Computed values

Formula, Symmetry, Theory, Remark, ΔHf [eV atom⁻¹], experimental value
Ni2Co3Fe2, R3m, PBEsol, -, 0.0, -
Y5LaSb6, C2/m, WC, doubtful: it includes the strain energy of another functional's geometry, -1.2, -
Pd3Ti3SiGe2, P-62m, mBEEF, -, -0.8, -
ordered Mg0.5Hg0.5Te, C2/c, LDA, -, -0.4, -
Li3ClI2, Imm2, r²SCAN, -, -1.7, -
SbVO4, Cmc21, MS0, -, -2.0, -
GaCdZnNO2, P21, SevenNet-l3i5 (machine-learned potential), -, -1.0, -
Na5H4F, C2/m, PBEsol, -, -0.7, -
hieratite (K2SiF6), -, LDA, -, -3.4, "formation enthalpy -2956 kJ/mol, or -3.4041 eV/atom (298 K)"
Ru6Ge2Si, P-62m, PBEsol, -, -0.1, -
WVGeSi3, P4mm, LDA, doubtful: it includes the strain energy of another functional's geometry, -0.4, -
Sr4SbBr5, C2/m, PET-OMat-S (machine-learned potential), -, -2.0, -
ordered K2LiAl0.5Ga0.5P2, I222, WC, -, -0.7, -
InAu8, C2/m, r²SCAN-L, doubtful: it includes the strain energy of another functional's geometry, 0.0, -
NiPtCo4Fe6, P4mm, rSCAN, doubtful: it includes the strain energy of another functional's geometry, -0.2, -
Bi2Sr4S, I4/mmm, AM05, -, -1.3, -
Cs3H2F, Immm, r²SCAN, -, -1.1, -
ordered Ba0.5Sr1.5Si3, Amm2, PET-OMat-S (machine-learned potential), -, -0.4, -
Y2Sn3Si, C2221, HSE06, -, -0.4, -
ordered BaGaAlSe2.5S1.5, P1, PBEsol+D3, doubtful: it includes the strain energy of another functional's geometry, -1.3, -
LaCu2GaGe, P4/nmm, r²SCAN, -, -0.6, -
NdCo2P2, I4/mmm, TM, doubtful: it includes the strain energy of another functional's geometry, -1.1, -
Co2CaB2N, I4/mmm, r²SCAN+rVV10, -, -0.6, -
Mo2RhNi, Pmmm, r²SCAN+rVV10, -, -0.1, -